Computed values

1. one Ir adatom at the triangular-microfaceted B step of the Rh(111) surface: transition-state theory on r2SCAN+rVV10 with PBEsol's prefactor (remark: this method missed its lab check on barriers; the adatom is metastable, as it's lower once it enters or rearranges the surface; the slab's magnetism may be an artefact) intralayer hop rate per path on the terrace, 25 °C 7.5e+07 s⁻¹, intralayer hop rate per path on the terrace, 100 °C 5.8e+08 s⁻¹, intralayer hop rate per path on the terrace, 250 °C 6.1e+09 s⁻¹, intralayer hop rate per path on the terrace, 400 °C 2.2e+10 s⁻¹
2. polar orthorhombic (Pca21) Hf0.5Zr0.5O2 with C on 6.25% of the cation sites, cell relaxed to zero stress, single Hf15Zr15C2O64 SQS, lowest-energy polarization inversion path found with no imposed uniformity, 32 f.u.: r2SCAN+rVV10 (remark: not checked against measurements) ferroelectric switching barrier 57.0 meV per formula unit
3. monoclinic As2Se3, In at the As position, 4e Wyckoff site, 3 Se neighbours, mean distance 2.42 Å: G₀W₀@r2SCAN + r2SCAN+rVV10 relaxation energies (remark: a charge may not be stable; a lower state may be missing; not converged with the cell's size; not checked against measurements) (-/2-) thermodynamic transition level above the valence band edge 1.94 eV
4. aluminum nitride (AlN) (F-43m), glide on (111) with slip vector 1/2[1-10], slip between the closely spaced atomic planes (glide set): r2SCAN magnitude of the slip displacement vector 3.090 Å